Computed values

| compound | case | method | remark | electron effective mass m* [m_0] |
|---|---|---|---|---|
| Pb₄Se₃Te | two-dimensional structure | HSEsol | doubtful | 0.13 |